AlGa<sub>2</sub>PAs<sub>2</sub> (I-4m2, #119), +3% (001) biaxial strain
functional: optB88-vdW
energy difference ΔE with respect to the unstrained lattice: 13.65 meV/atom
half-trace of the in-plane stress tensor (compression negative): 3.043 GPa